First-principles data

Calculations on orthorhombic Al2BN2P (space group Imm2, No. 44) with PBEsol on HSE06 bands+SOC yield an isotropically averaged electron mobility μ_e at room temperature of 660.0 cm²/(V s) and a directionally averaged hole mobility at room temperature of 166.6 cm²/(V s). With PBEsol on HSE06 bands+SOC, we obtain for trigonal C3Si2Ti (space group P3m1, No. 156) (remark: doubtful) an isotropically averaged electron mobility μ_e at room temperature of 120.7 cm²/(V s), an electron mobility (⊥ c, 300 K) of 180.3 cm²/(V s), an electron mobility parallel to c at room temperature of 1.516 cm²/(V s) and a μ_n (⊥ stress, avg., 300 K) of 180.3 cm²/(V s).